Calculated properties

According to r²SCAN, the 24 Ga atoms in low-density non-crystalline InGaZnO4 (mass density 5.24 g/cm³) (quenched sample no. 2, free of defects) (remark: not checked against measurements; a learned potential made the glass) has a width (standard deviation) of the distribution of initial-state 1s shifts over gallium atoms of 0.19 eV, a lowest initial-state Ga 1s core-level shift (CLS) with respect to the mean binding energy of -0.57 eV and a maximum initial-state Ga 1s binding-energy shift relative to the mean over these atoms of 0.38 eV.